Computed values

27 nm of Si with 4×10²⁰ cm⁻³ P on 1×10¹⁸ cm⁻³ B, after 0.012 s at 1250 °C; our DFT code (PBEsol); sheet resistance 163 Ω/sq; surface active concentration C_act 34.8 10¹⁹ cm⁻³
junction formed by annealing 29 nm of Si containing 3×10¹⁹ cm⁻³ P over a background doping of 3×10¹⁷ cm⁻³ Ga for 0.028 s at 1250 °C; our DFT code (PBEsol); sheet resistance 880 Ω/sq; surface active concentration C_act 3.00 10¹⁹ cm⁻³
heavily phosphorus-doped surface layer (4.6×10²⁰ cm⁻³, initially 20 nm deep) in silicon with 1×10¹⁸ cm⁻³ background indium after 0.035 s of diffusion at 1200 °C; VASP (r2SCAN) with the Fermi model; sheet resistance 169 Ω/sq; surface active concentration C_act 27.5 10¹⁹ cm⁻³
heavily arsenic-doped surface layer (4×10²⁰ cm⁻³, initially 20 nm deep) in silicon with 4×10¹⁸ cm⁻³ background boron after 0.001 s of diffusion at 1200 °C; VASP (r2SCAN) with the Fermi model; sheet resistance 353 Ω/sq; surface active concentration C_act 16.5 10¹⁹ cm⁻³